DFT results

1. BaCaPtGa (Amm2): r2SCAN NN Pt–Ga separation 2.51 Å, NN Ca–Pt separation 2.92 Å, NN Ba–Ga separation 3.42 Å